Compound & Symmetry & Case & Theory & Remark & Result \\
\hline
In6Ga2As7Sb & Cm & neutral As-on-Ga antisite (site 2 of 2), 48-atom cell, from the pure elements & PET-OMat-S+D3(BJ) (machine-learned potential) & - & defect formation energy 1.39 eV \\
MgYPt2 & P4/mmm, no. 123 & - & PBEsol & doubtful & mean Fermi velocity 6.874 10⁵ m/s \\
CaPt2ZnSi & P4/nmm, no. 129 & neutral calcium-site vacancy, 30-atom supercell, referenced to the pure elements & PET-OMat-S (machine-learned potential) & - & defect formation energy 3.17 eV \\
CaNiSi2 & C2/c & - & r2SCAN & - & lattice constant a 4.084 Å; lattice constant b 16.72 Å; lattice constant c 3.907 Å \\
NbWCo6 & P-6m2, no. 187 & neutral cobalt-site vacancy (site 2 of 2), 24-atom supercell, referenced to the pure elements & r2SCAN & doubtful: it includes the strain energy of another functional's geometry & defect formation energy 1.15 eV \\
Mg6La2Ge3 & P-62m, no. 189 & - & r2SCAN & - & energy of formation -0.49 eV/atom \\
Ni5Si3 & P63/mcm, no. 193 & iron dopant on a nickel site (8-fold site), 1-in-20 replacement & r²SCAN+rVV10 & - & density of states within about 0.4 eV of the Fermi level 0.367 states/eV per atom \\
rock-salt SrO & Fm-3m & Si substituting for O, 1 in 16 & DD-r²SCANH & - & theoretical gap between filled and empty levels 0.000 eV; net spin moment of the cell 2 μB; largest spin moment on one atom 0.525 μB \\